Simulation summary

Formula, Space group, Functional, Isotropic aggregate VS [km s⁻¹], ΘD (elastic) [K]
TaTiNi10, No. 12, r2SCAN, 3.063, 455.1
Y2SiGeO7, No. 78, SevenNet-0+D3(BJ) (machine-learned potential), 3.497, 499.0
Mg3CdSeTe3, No. 38, r2SCAN, 1.864, 195.8
Hf6ReW2Pt3, No. 65, PET-OMat-S (machine-learned potential), 1.979, 251.6